Calculated properties

crystal, space group, case, method, remark, result
monoclinic Fe2 Pd1 Pt1 Te8, "C2/m, No. 12", -1% biaxial strain in the (001) plane, v2-sregTM, -, average DOS within approximately ±0.4 eV of the Fermi level 0.539 states/eV per atom; spin polarisation of the electronic states near the Fermi level -30.11 %; largest single-site spin moment (m_max) 1.073 μB
Nb2GaC, R-3m, on the lattice of V2GaC, HSE12s, -, theoretical bandgap energy 0.0 eV
TlCdCrBr6, P312, on the lattice of TlCdCrCl6, vdW-DF2, -, net magnetization 0.3 μ_B/atom
rhombohedral Cu2 S1 Te1, "R3m, No. 160", at 4.5 GPa, r2SCAN meta-GGA, -, volume 19 Å3/atom
rhombohedral Sn3 Te5 Zn2, "R-3m, No. 166", at 4 GPa, r2SCAN meta-GGA, -, lattice constant a 4.203 Å; unit-cell parameter c 52.10 Å; density 7.028 g/cm3; average nearest-neighbor distance ⟨dNN⟩ 2.966 Å; minimum distance from Te to its nearest neighbors 2.865 Å; maximum distance from Te to its first-shell neighbors 3.072 Å
cubic Co1 Fe4 Rh1, "F-43m, No. 216", -, SevenNet-l3i5 (machine-learned potential), -, volume 12 Å3/atom
tetragonal Co1 Ge1 Ni2, "P4/mmm, No. 123", -, r2SCAN+rVV10, doubtful, isotropic shear modulus μ (Hill approximation) 84.85 GPa; E_VRH 223.0 GPa; elastic modulus C11 280.4 GPa; elastic modulus C12 156.3 GPa; elastic modulus C13 158.2 GPa; elastic modulus C33 293.7 GPa
orthorhombic Co1 Fe3, "Immm, No. 71", "+4.5% biaxial strain in the (010) plane, other dimensions held", r2SCAN meta-GGA, -, average nearest-neighbor distance ⟨dNN⟩ 2.493 Å; minimum distance from Fe to its nearest neighbors 2.492 Å; maximum distance from Fe to its first-shell neighbors 2.624 Å
orthorhombic Co1 Ni3 Ru4, "Imm2, No. 44", at 10 GPa, BEEF-vdW, -, net magnetization 0.1 μ_B/atom
hexagonal Al1 C2 Nb1 W2, "P6_3/mmc, No. 194", -, sX-LDA, -, theoretical bandgap energy 0.0 eV
Ba2Al2O5, P4/mmm, -, r2SCAN meta-GGA, -, average electron effective mass 0.68 mₑ
Zn6IrPt, P4/mmm, -, r2SCAN meta-GGA, -, average DOS within approximately ±0.2 eV of the Fermi level 0.264 states/eV per atom
tetragonal Bi4 Mg2 Ni4 Ti1 Zr1, "I-4, No. 82", -, DFT (PBEsol), -, ΔHf -0.4 eV/atom
C5FeO5, C2/c, -1% biaxial strain in the (001) plane, PET-OMat-S+D3(BJ) (machine-learned potential), -, total energy per atom referenced to zero strain 0.164 meV/atom; average of the two in-plane principal stresses (tension taken as positive) -0.150 GPa
SnPbTi2O6, Amm2, -, r2SCAN meta-GGA, -, volume 13 Å3/atom
tetragonal Hg1 Rb2 Se4 Sn1, "I-42m, No. 121", -, DFT-LDA, -, minimum optical phonon frequency ω_min at the Γ point (imaginary modes negative) 39.64 cm-1
tetragonal In1 N1 Sc1 Y2, "P4/mmm, No. 123", -, r2SCAN meta-GGA, -, bulk elastic modulus 97 GPa
rhombohedral I6 La1 Na1 Tl2, "R3, No. 146", -, DFT (PBEsol), -, volume 44 Å3/atom
monoclinic As3 Mn4 P1, "Pm, No. 6", -, DFT (PBEsol), -, minimum distance from P to its nearest neighbors 2.238 Å; maximum distance from P to its first-shell neighbors 2.464 Å
scheelite-type SrMoO4, "I4_1/a, No. 88", -, r2SCAN+rVV10, -, theoretical smallest direct gap 4.140 eV
monoclinic C22H12S2, "P2_1, No. 4", -, r2SCAN+D3(BJ), -, directional harmonic mean hole mass ⟨1/mh*⟩⁻¹ 1.684 mₑ
Pt2PdFe3, P3m1, -, r2SCAN meta-GGA, -, density 13.19 g/cm3; lattice constant a 2.741 Å; average nearest-neighbor distance at the 12-coordinate Fe site 2.667 Å
triclinic As2 In5 P2 Sb1, "P1, No. 1", P1 order with 67% unlike pairs, r2SCAN meta-GGA, -, volume 29 Å3/atom
hexagonal Cr1 S1, "P6_3/mmc, No. 194", +2.4% biaxial strain in the (0001) plane, DFT-LDA, -, net magnetization 0.0 μ_B/atom